Computed values

## AlEt3 adsorbed on Ge(100)-(2×1), with one H on each dimer atom, undissociated, 0.78 molecules/nm²
r2SCAN+rVV10 results
shortest bond from adsorbate Al to surface H: 1.94 Å
largest change in Al-C bond length on adsorption: 0.017 Å